compound & space group & case & functional & lowest optical phonon at the zone centre (negative if imaginary) [cm⁻¹] \\
\hline
boron nitride & Fmm2 & -1% uniaxial deformation along [010] & GFN1-xTB (tight binding) & 634.6 \\
ordered Sn0.125Si0.875 & P-43m & +1% uniaxial deformation along [110] & r2SCAN & 107.0 \\
HfNbSi4 & Amm2 & - & PET-OMAD-S (machine-learned potential) & 121.1 \\
CaCNSb & R3m & - & PBEsol & 66.80 \\
RuNiSi4 & R-3m & - & PET-OMat-S (machine-learned potential) & 85.24 \\
HgIn & R-3m & (0001) biaxial strain, ε = -1.2% & PET-OMAD-S (machine-learned potential) & 73.01 \\
TaCoCu & Cmcm & - & PET-OMat-S (machine-learned potential) & -31.50 \\
SnGeO4 & P21/c & -1.6% biaxial strain in the (001) plane & PBEsol & 34.37 \\
ordered Mg0.5Hg0.5S & R3m & +3% equibiaxial strain in (0001), other strain components zero & vdW-DF-cx & 56.84 \\
GeBi2S2Te2 & I-4m2 & - & PET-MAD-S 1.6 (machine-learned potential) & -167.2 \\
MgZn3O4 & P3m1 & - & MACE-MPA-0 (machine-learned potential) & 73.14 \\
SnCdSTe & R3m & same cell size and shape as PbCdSTe & PET-OMat-S (machine-learned potential) & 50.30 \\